Computed values

crystal, space group, case, theory, remark, result
Ta2N, P-31m, "Ar migration by the interstitial mechanism, in the slowest direction, along [001]", RPBE + harmonic transition-state theory on rescaled r²SCAN geometries and vibrations, "not checked against measurements; the lowest interstitial has a host atom off its site, which may take a high barrier to reach; in the undisturbed crystal it would dissolve less, bind to vacancies more strongly and perhaps move faster; the small cell strains the saddle, raising its energy; most of the impurity would be trapped at vacancies, so a measured diffusivity would be lower", common logarithm of the diffusion constant in m² s⁻¹ at 100 °C -22.9; common logarithm of the diffusion constant in m² s⁻¹ at 400 °C -15.8; common logarithm of the diffusion constant in m² s⁻¹ at 800 °C -12.5; apparent activation energy of the diffusion coefficient at 400 °C 1.18 eV; common logarithm of the diffusion frequency factor D₀ in m²/s at 400 °C -7.0
cubic Y2O3, Ia-3, "Ni on Y's site, on the Y site with 6 O neighbours at a mean 2.28 Å, net spin 1 μB at charge -2 and 0 μB at charge -3, in a metastable form at charge -3", HISS, it has rearranged away from the named sites; a lower electronic state was found; one charge would lose its carrier to a band; such values missed their lab check, "reorganisation energy λ for q = -2, starting at the q = -3 equilibrium geometry 1.49 eV; reorganisation energy λ for q = -3, starting at the q = -2 equilibrium geometry 1.79 eV"
amorphous phase of Zn2SiO4, -, "reaction Zn-O + H2 → Zn-H + H-O of one molecule with one Zn-O bond, one representative site: d(Zn–O) = 2.07 Å, attacked Zn neighbors 5 O, leaving O neighbors 1 Si + 3 Zn, ∠Zn–O–X = 96°, 117°, 121° from this bond", PBE0-D3(BJ) on r²SCAN+rVV10 geometries, a learned potential made the glass, "calculated Eg(Γ) before the molecule arrives 4.84 eV; calculated Γ-point electronic gap of the cell in the initial state (molecule in place, not yet reacted) 4.91 eV"
amorphous 1:2:1 indium-gallium-zinc oxide, -, "Ga atom (bonded to 5 O; 2.51 Å from the defect) at interstitial H (charge -1; as a hydroxyl; nearest metals Ga at 2.2 Å, Zn at 2.4 Å, Zn at 2.5 Å, Ga at 2.5 Å and Zn at 2.6 Å)", LAK on r²SCAN geometries, "such values missed their lab check; a learned potential made the glass; metals trap two of the electrons, and in HSE06 such forms are almost never as stable as charge +1; includes a lasting rearrangement of the glass", C_Q (e²qQ/h) of ⁷¹Ga 9.3 MHz